{"formula": "Zr2PtPdGa2", "sg": "P-6m2", "case": "(11-20) surface, 4.5 Å film", "xc": "hybrid DFT (HSE06)", "WF [eV]": 4.36}
{"formula": "Y3Rh2Au3", "case": "film with its surfaces parallel to the (10-10) planes, about 12 Å thick (on the ordered crystal's own axes), with Co for the outermost Rh", "xc": "hybrid DFT (HSE06)", "WF [eV]": 3.29}
{"formula": "TiNiSb(110)", "sg": "F-43m, cubic", "case": "12.5 Å film", "xc": "DFT (r2SCAN)", "WF [eV]": 4.41}
{"formula": "TaNbMoP3(010)", "sg": "Amm2, orthorhombic", "case": "8.1 Å film", "xc": "DFT (r2SCAN)", "remark": "doubtful: the cells may differ in a second way, such as a distortion that only some of them made, so their differences needn't come from the stated change", "WF [eV]": 4.32}
{"formula": "Zr4PdAg", "sg": "P4/mmm", "case": "(110) surface, 9.3 Å film", "xc": "DFT (r2SCAN)", "WF [eV]": 3.65}
{"formula": "antifluorite Mg2C(110)", "case": "3.8 Å film", "xc": "DFT (r2SCAN)", "remark": "doubtful", "WF [eV]": 3.54}
{"formula": "Heusler MnRh2Al(110)", "case": "6.3 Å film", "xc": "hybrid DFT (HSE06)", "WF [eV]": 4.64}
{"formula": "ThAu2In", "case": "film with its surfaces parallel to the (110) planes, about 12 Å thick", "xc": "HSEsol", "WF [eV]": 4.10}
{"formula": "V5Pt4Ni(101)", "sg": "P4/mmm, tetragonal", "case": "10.5 Å film", "xc": "DFT-PBEsol", "WF [eV]": 4.54}
{"formula": "Mg7In2Ga2(100)", "sg": "C2/m, monoclinic", "case": "10.3 Å film", "xc": "rMS-RPBEl", "WF [eV]": 3.57}
{"formula": "Fe2Ni7(0001)", "sg": "P-31m, trigonal", "case": "18.1 Å film", "xc": "DFT-PBEsol", "WF [eV]": 5.11}
{"formula": "Fe3Ge", "sg": "Fm-3m", "case": "(110) surface, 8.0 Å film", "xc": "DFT-PBEsol", "WF [eV]": 4.75}
{"formula": "LaNiAu2(110)", "sg": "Cmcm, orthorhombic", "case": "11.5 Å film", "xc": "DFT (r2SCAN)", "WF [eV]": 4.34}
{"formula": "Zr3Pd5(110)", "sg": "P4/mmm, tetragonal", "case": "7.3 Å film", "xc": "DFT (r2SCAN)", "WF [eV]": 4.06}
{"formula": "CoPt3Ni2(100)", "sg": "C2/m, monoclinic", "case": "19.4 Å film", "xc": "hybrid DFT (HSE06)", "WF [eV]": 4.75}
{"formula": "NiNbO4(001)", "sg": "C2/m, monoclinic", "case": "18.4 Å film", "xc": "DFT-PBEsol", "remark": "doubtful", "WF [eV]": 6.12}
{"formula": "MgCu2In(110)", "sg": "Fm-3m, cubic", "case": "4.4 Å film", "xc": "DFT (r2SCAN)", "remark": "doubtful", "WF [eV]": 4.03}
{"formula": "PbO2", "sg": "Pnma", "case": "(100) surface, 12.2 Å film", "xc": "DFT-PBEsol", "WF [eV]": 6.95}
{"formula": "In2Sb2S3Te3", "sg": "Pm, monoclinic", "case": "ultrathin sheet, 2 layers", "xc": "MGGAC", "remark": "doubtful", "WF [eV]": 5.35}
{"formula": "CaMg5Ag2", "sg": "Immm", "case": "(010) surface, 8.7 Å film", "xc": "DFT (r2SCAN)", "WF [eV]": 3.28}
{"formula": "Ca5LaN4(100)", "sg": "C2/m, monoclinic", "case": "7.6 Å film", "xc": "hybrid DFT (HSE06)", "WF [eV]": 3.14}
{"formula": "CaRhSi", "sg": "P4/nmm", "case": "(100) surface, 8.2 Å film", "xc": "hybrid DFT (HSE06)", "remark": "doubtful", "WF [eV]": 3.47}
{"formula": "Fe4Co", "sg": "Fmmm", "case": "(010) surface, 7.9 Å film", "xc": "DFT-PBEsol", "WF [eV]": 4.98}
{"formula": "BaLa4(101)", "sg": "I4/mmm, tetragonal", "case": "11.0 Å film", "xc": "r2SCAN+SOC", "WF [eV]": 2.75}